DFT results

WInO4 (P-3m1), -1% equibiaxial strain in (10-10) by PET-OMat-S (machine-learned potential) → V/N 19.1 Å³ per atom
Pd4Co4Si3Ge (I4mm) by r²SCAN → V/N 12.8 Å³ per atom